Calculated properties

crystal & space group & system & theory & remark & surface energy [J/m²] \\
\hline
intermetallic Mg$_{2}$Au$_{3}$Ag$_{4}$ (100) surface & C2/m, monoclinic & 8.7 Å film & hybrid DFT (HSE06) & doubtful: it includes the strain energy of another functional's geometry & 1.03 \\
TiNbGe & P4/nmm & (100) surface, 10.8 Å film & HISS & doubtful: it includes the strain energy of another functional's geometry & 2.39 \\
fluorite-type PtSn$_{2}$ (110) surface & - & 9.1 Å film & r²SCAN+SOC & - & 0.63 \\
scandium bismuth oxide ScBiO$_{3}$ & P2$_{1}$/c, monoclinic & (001) facet, 7.5 Å film & DFT (PBEsol) & - & 0.47 \\
tungsten molybdenum silicide WMo$_{4}$Si$_{3}$ & I4/mcm, tetragonal & (101) facet, 10.9 Å film & DFT (r2SCAN) & - & 2.43 \\
intermetallic Y$_{2}$Rh$_{2}$Zn (100) surface & Immm, orthorhombic & 10.2 Å film & vdW-DF-cx & doubtful: it includes the strain energy of another functional's geometry & 1.65 \\
intermetallic TiMoAl$_{2}$ (010) surface & Imm2, orthorhombic & 12.6 Å film & DFT-LDA & doubtful: it includes the strain energy of another functional's geometry & 2.08 \\
Ti$_{4}$GaC$_{2}$Se (11$\bar{2}$0) surface & P$\bar{6}$m2, hexagonal & 7.8 Å film & DFT (PBEsol) & - & 2.32 \\
Hf$_{3}$NbCN$_{2}$ (010) surface & Imm2, orthorhombic & 4.5 Å film & GAM & doubtful: it includes the strain energy of another functional's geometry & 1.35 \\
TaAuAg & P4/nmm & (110) surface, 8.1 Å film & DFT (PBEsol) & - & 1.87 \\
intermetallic Ta$_{3}$Mo$_{4}$ (0001) surface & R$\bar{3}$m, rhombohedral & 13.0 Å film & DFT (r2SCAN) & - & 3.67 \\
intermetallic Ni$_{2}$Cu (001) surface & C2/c, monoclinic & 4.0 Å film & MACE-MPA-0 (machine-learned potential) & - & 1.58 \\
potassium yttrium oxide KYO$_{2}$ & P6$_{3}$/mmc, hexagonal & (11$\bar{2}$0) facet, 8.6 Å film & r²SCAN+D3(BJ) & - & 1.38 \\
lanthanum platinum germanide LaPt$_{2}$Ge & Pnma, orthorhombic & (001) facet, 8.8 Å film & r²SCAN+SOC & doubtful: it includes the strain energy of another functional's geometry & 1.21 \\
titanium molybdenum silicide TiMoSi & Pnma, orthorhombic & (001) facet, 16.1 Å film & DFT (PBEsol) & - & 2.63 \\
CrB-type YGe (100) surface & - & 4.2 Å film & hybrid DFT (HSE06) & doubtful: it includes the strain energy of another functional's geometry & 1.52 \\